We ran r2SCAN meta-GGA on La3Au4Zn7 in C2/m and found that its nearest neighbours (Au–Zn) is 2.62 Å, its nearest neighbours (Zn–Zn) is 2.64 Å, its nearest neighbours (La–Au) is 3.09 Å and its nearest neighbours (La–Zn) is 3.13 Å. We ran r2SCAN meta-GGA on tetragonal IrLaGeSi2 in I4mm, tetragonal and found that its bulk modulus is 123 GPa. When monoclinic NpTh2Sr3N6 in C2/m, monoclinic is calculated with r2SCAN meta-GGA, the effective density of valence states at 300 K is 1.2e+20 per cm³, the distance to the next valence band of its spin is 0.03 eV and the distance to the valence top of the other spin is 0.88 eV. When Cu3Al in Pmmm is calculated with r2SCAN meta-GGA, the interband ε2 (3 eV) is 9.9 and the interband ε2 (5 eV) is 7.5. We ran r2SCAN meta-GGA on tetragonal CoV2Ti2 in I4/mmm, tetragonal and found that its bulk modulus is 158 GPa. When tetragonal MnNdAsO in P4/nmm, tetragonal is calculated with r2SCAN meta-GGA, the hole mass (in the ab plane) is 0.50 m_e and the hole mass (along c) is 16 m_e. We ran r²SCAN+U on Ni2P2O7 in C2/m and found that its bulk over shear modulus is 2.20, its longitudinal sound speed is 7.61 km/s, its transverse sound speed is 4.05 km/s, its mean sound speed is 4.52 km/s, its Debye temperature is 615 K and its minimum lattice thermal conductivity is 1.8 W/(m K). When Ag5ZnGa4 in C2/m is calculated with r2SCAN meta-GGA, the reflectance (450 nm) is 75 %, the reflectance (550 nm) is 76 %, the reflectance (633 nm) is 76 % and the reflectance (650 nm) is 75 %. When monoclinic Th4GeTe4 in C2/m, monoclinic is calculated with r²SCAN+rVV10, the nearest neighbours (Th–Ge) is 2.91 Å and the nearest neighbours (Th–Te) is 3.18 Å. We ran r²SCAN+rVV10 on Rb2Ag2US4 in C2/m and found that its volume is 25 Å³/atom. We ran r²SCAN+rVV10 on trigonal Ga2AgRbBr8 in P-3, trigonal and found that its energy above hull is 0.0 meV/atom, its cohesive energy is 2.90 eV/atom and its density is 4.34 g/cm³. When the 193Ir Mössbauer spectrum of orthorhombic Sn2Ir2La5 in Cmce, orthorhombic is calculated with r2SCAN meta-GGA, the isomer shift against Ir metal (Ir) is 2.49 mm/s.